Computed values

r2SCAN meta-GGA predicts that YNiSb (P6_3/mmc, no. 194) has a ρλ figure of merit along the worst transport axis of 30.3 ×10⁻¹⁶ Ω m². r2SCAN+rVV10 predicts that AuTeBr7 (P-1) has an average Bader volume of Au of 22.1 Å³, an average Bader volume of Te of 21.1 Å³ and an average Bader volume of Br of 36.7 Å³. r2SCAN meta-GGA gives Ca3Au2Zn2P4 (P-3m1, no. 164) a N(EF) with SOC of 0.06 per eV per atom. HSE06 hybrid DFT gives NaMnBrCl2 (Cmcm, no. 63) a theoretical direct gap Eg^dir of 4.80 eV. r2SCAN meta-GGA predicts that HfNb3Ru4 (Pmmm, no. 47) has a hafnium 5d density of states at the Fermi energy per eV per hafnium atom of 0.26, a niobium 4d density of states at the Fermi energy per eV per niobium atom of 1.31 and a ruthenium 4d density of states at the Fermi energy per eV per ruthenium atom of 0.79. r2SCAN+U+rVV10 predicts that CsRbNiCl4 (P21/m) has a Cs-site Vzz of 3.34 ×10²¹ V/m², a ηQ(Cs) of 0.01, a magnitude of CQ(Cs) of 0.277 MHz, a highest ν_NQR(Cs) of 0.059 MHz, a Rb-site Vzz of -2.72 ×10²¹ V/m² and a ηQ(Rb) of 0.96. r2SCAN meta-GGA gives Mg4Au3As (R-3m) an ε2^inter(0.5 eV) of 83, an ε2^inter(0.75 eV) of 65, an ε2^inter(1 eV) of 56, an ε2^inter(1.25 eV) of 44, an ε2^inter(1.5 eV) of 27 and an ε2^inter(2 eV) of 13. r2SCAN meta-GGA gives MnAu14Al (P4/mmm, no. 123) a theoretical electronic band gap Eg with SOC included of 0.00 eV. r2SCAN meta-GGA gives Ca3Ir4In7 (C2/m) a real part ε1 of the complex permittivity for 633 nm light of -6.1 and an ε″(633 nm) of 17. r2SCAN meta-GGA predicts that Ca2CuGe3 (P6/mmm) has a reflectance at 450 nm of 51 %, a reflectance at 550 nm of 44 %, a reflectance at 633 nm of 39 % and a reflectance at 650 nm of 39 %. r2SCAN meta-GGA gives RhPt2Al3 (P4/mmm, no. 123) an elastic shear modulus of 48.3 GPa, an E-modulus of 135 GPa, a lateral contraction ratio ν of 0.39, a theoretical density of 11.3 g cm⁻³, a bulk modulus of elasticity of 207 GPa and an elastic anisotropy (universal index) of 4.8. r2SCAN meta-GGA predicts that TlTiSbO6 (P312, no. 149) has an electron mass m* in the basal (ab) plane of 0.33 m0 and an effective electron mass in the c direction of 0.31 m0. HSE06 hybrid DFT predicts that Ac5Zr2O12 (C2/m, no. 12) has a largest magnitude of the magnetisation integrated over one O-centred atomic sphere of 0.20 μB. r2SCAN meta-GGA gives ScNiCuSi2 (I-4m2, no. 119) an elastic shear modulus of 70.8 GPa, an E-modulus of 183 GPa, a lateral contraction ratio ν of 0.29, a theoretical density of 5.27 g cm⁻³, a bulk modulus of elasticity of 144 GPa and an elastic anisotropy (universal index) of 0.11. r2SCAN meta-GGA predicts that Y5Rh2Bi (I4/mcm, no. 140) has a N(EF) with SOC of 0.80 per eV per atom. r2SCAN meta-GGA gives Ti3Pt2Ga3 (P-62m, no. 189) a net spin magnetic moment including spin–orbit interaction of 0.33 μB per formula unit. r2SCAN+U shifted to the HSE06 gap predicts that CuCo(PO4)2 (P2_1/m, no. 11) has a refractive index n at 24° from [100] (λ = 589 nm) of 1.89, a n (E ∥ b, λ = 589 nm) of 2.28 and a n(589 nm) at 30° from c of 3.25. HSE06 hybrid DFT gives CdGaAlTe4 (I-4, no. 82) a theoretical band gap of 1.99 eV. r2SCAN+rVV10 gives ZnInGaTe2Se2 (P1, no. 1) a convex hull distance ΔE_hull of 28 meV/atom, an E_coh per atom of 3.13 eV atom⁻¹, a theoretical density of 5.48 g cm⁻³ and a ΔEf with SOC of -0.584 eV atom⁻¹. r2SCAN+rVV10 gives the 119Sn Mössbauer spectrum of Cs2RbSn2Br7 (I4/mmm) a Sn Mössbauer isomer shift with respect to CaSnO3 or SnO2 of 4.06 mm/s, a tin quadrupole splitting Δ of 0.03 mm/s, a Sn-site Vzz of -0.41 ×10²¹ V/m² and a ηQ(Sn) of 0.00. r2SCAN+U gives Cu3TiO4 (P2/m, no. 10) an elastic constant C44 of 21.0 GPa, an elastic constant C55 of 25.4 GPa, an elastic constant C66 of 37.9 GPa, an elastic constant C15 of 3.7 GPa, an elastic constant C25 of -9.3 GPa and an elastic constant C35 of -44.2 GPa. r2SCAN+rVV10 predicts that C14H26AuF6N10Ni2O4P (P-1, no. 2) has a Pugh's ratio B/G of 2.40, a P-wave velocity VP of 3.53 km/s, a vt of 1.83 km/s, an average acoustic velocity of 2.04 km/s, a Debye temperature TD of 280 K and a minimum lattice contribution to the thermal conductivity of 0.85 W/mK. r2SCAN+U predicts that NiAuO2 (P63/mmc) has a magnitude of CQ(O) of 3.82 MHz and a highest ν_NQR(O) of 1.15 MHz. r2SCAN+rVV10 gives C10H10Cl6N2O2U (P-1, no. 2) an elastic constant C44 of 11.9 GPa, an elastic constant C55 of 2.6 GPa, an elastic constant C66 of 6.6 GPa, an elastic constant C14 of -3.2 GPa, an elastic constant C15 of 0.3 GPa and an elastic constant C16 of 2.0 GPa. r2SCAN meta-GGA gives CaLa2RhO6 (P2_1/c, no. 14) a m*h,b of 1.7 m0, a m*h (23° off [101]) of 2.2 m0 and a m*h (12° off [10−1]) of 6.1 m0. r2SCAN meta-GGA predicts that Zn7V3O12(SO4)(OH)3 (P63mc) has an effective mass of holes in the a–b plane of 1.4 m0 and a hole effective mass along c of 3.6 m0. r2SCAN meta-GGA gives ZrOsP (P-62m) an ε2^inter(0.5 eV) of 24, an ε2^inter(0.75 eV) of 37, an ε2^inter(1 eV) of 28, an ε2^inter(1.25 eV) of 27, an ε2^inter(1.5 eV) of 20 and an ε2^inter(2 eV) of 20. r2SCAN+rVV10 predicts that Pa6P2Te3S (C2/m) has a real part ε1 of the complex permittivity for 633 nm light of 2.5 and an ε″(633 nm) of 9.5. r2SCAN meta-GGA gives La2MnC4 (Ibam) a mean atomic volume of 15.8 A^3/atom. r2SCAN meta-GGA gives Ba8PtAg2In (P2/m, no. 10) an average Bader volume of Ba of 46.4 Å³, an average Bader volume of Pt of 49.9 Å³, an average Bader volume of Ag of 59.5 Å³ and an average Bader volume of In of 81.2 Å³. r2SCAN+rVV10 gives RbTlAsS3 (C2/m) a convex hull distance ΔE_hull of 62 meV/atom, an E_coh per atom of 3.18 eV atom⁻¹, a theoretical density of 4.32 g cm⁻³ and a ΔEf with SOC of -0.582 eV atom⁻¹. r2SCAN meta-GGA gives BaCoOS (Cmcm, no. 63) a splitting between the top valence band and the next same-spin band of 0.07 eV.